With GGA-PBEsol, we obtain for the (010) surface of EuCl2 in Pnma (6.6 Å film) an electron affinity χ of 2.99 eV.

Calculations on the (010) facet of monoclinic Cs<sub>2</sub>SiH<sub>2</sub>F<sub>4</sub> in C2/m, monoclinic (film thickness 8.8 Å) with GGA-PBEsol yield an electron affinity χ of 1.80 eV.